Computed values

Fe2MnPd (Fm-3m), at 10 GPa by r²SCAN (remark: doubtful) => cell volume per atom 12.6 A^3/atom
TaNbN2 (P-3m1), -0.75% biaxial strain in the (11-20) plane by r²SCAN => density of states N(E) averaged over approximately E_F ± 0.2 eV 0.261 states/eV per atom, average v_F 4.475 10⁵ m/s, ΔE vs. the undeformed cell 2.394 meV per atom, avg. in-plane stress (+ = tension) -4.586 GPa
La2PbSnO6 (R3) by r²SCAN => directional harmonic mean hole mass ⟨1/m_h*⟩⁻¹ 2.083 mₑ, median optical excitation energy 7.429 eV
La4GeSi3 (Pmm2), -0.75% biaxial strain in the (001) plane by HISS => density of states N(E) averaged over approximately E_F ± 0.2 eV 0.656 states/eV per atom, ΔE vs. the undeformed cell 1.601 meV per atom, avg. in-plane stress (+ = tension) -1.323 GPa